First-principles data

harmonic transition-state theory on rev-vdW-DF2 gives the reaction RuCl2(CO)2* → RuCl2(CO)* + CO* on Ru(0001) (remark: this method missed its lab check on barriers) a log₁₀ of the forward rate constant kf (s⁻¹) at 200 °C of 8.2, a log₁₀ of the forward rate constant kf (s⁻¹) at 300 °C of 9.2, a log₁₀ of the forward rate constant kf (s⁻¹) at 400 °C of 9.8 and a log10 of the reverse rate coefficient in s⁻¹ per surface site at 300 °C, for unit coverages of the reacting species of 11.1. harmonic transition-state theory on rev-vdW-DF2 gives the step in which adsorbed MoCl₄ and adsorbed Al react to give adsorbed MoCl₃ and adsorbed AlCl on Mo(111) (remark: this method missed its lab check on barriers; only an estimate, as no saddle converged) a log10 of the site-normalized forward rate constant in s⁻¹ at unit coverages, 200 °C of 6.7, a log10 of the site-normalized forward rate constant in s⁻¹ at unit coverages, 300 °C of 8.0, a log10 of the site-normalized forward rate constant in s⁻¹ at unit coverages, 400 °C of 8.8 and a log10 of the reverse rate coefficient in s⁻¹ per surface site at 300 °C, for unit coverages of the reacting species of -7.7. harmonic transition-state theory on RPBE//rev-vdW-DF2 predicts that the reaction Al(hfac)(CH3)2* → Al(CH3)2* + hfac* on Rh(111) (hfac: hexafluoroacetylacetonate) (remark: a bond is so stretched that an adsorbate may be little more than its pieces; DFT didn't follow the whole path; the reactant is unbound in this method, so this means little) has a log₁₀ of the forward rate constant kf (s⁻¹) at 200 °C of 4.6, a log₁₀ of the forward rate constant kf (s⁻¹) at 300 °C of 6.3 and a log₁₀ of the forward rate constant kf (s⁻¹) at 400 °C of 7.4. harmonic transition-state theory on rev-vdW-DF2 predicts that the dissociation of adsorbed cyclo[CH₂CHCHCHCHCH] into adsorbed C₆H₆ and H on the Ir(111) surface (remark: this method missed its lab check on barriers) has a log₁₀ of the forward rate constant kf (s⁻¹) at 200 °C of 9.3, a log₁₀ of the forward rate constant kf (s⁻¹) at 300 °C of 9.9, a log₁₀ of the forward rate constant kf (s⁻¹) at 400 °C of 10.4 and a log10 of the reverse rate coefficient in s⁻¹ per surface site at 300 °C, for unit coverages of the reacting species of 4.9.